Simulation summary

Formula & Space group & Theory & Polycrystalline shear modulus in the Voigt-Reuss-Hill approximation [GPa] & Hill Young's modulus EH [GPa] & Single-crystal elastic constant C11 [GPa] & Single-crystal elastic constant C12 [GPa] & Single-crystal elastic constant C13 [GPa] & Single-crystal elastic constant C33 [GPa] \\
\hline
KLiMgS2 & I-4m2, tetragonal & MACE-MPA-0+D3(BJ) (machine-learned potential) & 14.83 & 37.83 & 70.39 & 6.93 & 12.33 & 50.21 \\